Computed values

| Crystal | Space group | Case | Functional | Remark | Computed energy gap [eV] |
|---|---|---|---|---|---|
| MgZn2S3(100) surface | I-4m2, No. 119 | film thickness 5.8 Å | DFT-PBEsol | - | 2.48 |
| Ti2GeO6 | P42/mnm | (001) surface, 4.4 Å film | HISS | - | 3.67 |
| CSi2Ge | Pmn21 | - | r2SCAN+rVV10 | - | 0.00 |
| Co3Al2Si(110) surface | P4/mmm, No. 123 | film thickness 7.9 Å | HISS | - | 0.00 |
| ScGeTe | - | (100)-oriented slab, slab thickness of about 10 Å, surface indexed in the ordered cell | BLYP | - | 0.00 |
| Al2PSb | R-3m, No. 166 | - | DFT-HSE06 | - | 0.00 |
| RbMnCl3 (rubidium manganese trichloride) | P4/mbm, No. 127 | - | evGW0@r2SCAN | not the ground state | 4.48 |
| BaZnO2 (barium zincate) | Pna2_1, No. 33 | (010) facet, film thickness 11.0 Å | HSE12 | - | 3.81 |